Simulation summary

compound, symmetry, functional, result
HoMnO6Te, "C2/c, no. 15", r2SCAN+U, formation energy -2.29 eV/atom
Bi2Ca3Te6, "R-3m, no. 166", GW (G₀W₀@r2SCAN), calculated band gap 1.47 eV
PdP2O7, P21/c, r2SCAN + spin-orbit coupling, r2SCAN gap with the coupling 1.32 eV
Ca3Cu4Sn7, "C2/m, no. 12", r2SCAN meta-GGA, states at the Fermi level per eV per atom of its element (Ca 3d) 0.26; states at the Fermi level per eV per atom of its element (Cu 3d) 0.071; states at the Fermi level per eV per atom of its element (Sn 5s) 0.050; states at the Fermi level per eV per atom of its element (Sn 5p) 0.31
LaTiS3, Pnma, r2SCAN meta-GGA, hole mass (along a) 6.5 m_e; hole mass (along b) 6.7 m_e; hole mass (along c) 20 m_e
MgNi2O4, "I41/a, no. 88", r2SCAN+U, formation energy -1.57 eV/atom
As2O4Zn, "P42/mbc, no. 135", r2SCAN meta-GGA, mean electron effective mass 1.00 m_e
C3P3W2Zr4, "C2/c, no. 15", r2SCAN meta-GGA, volume 14.5 Å³/atom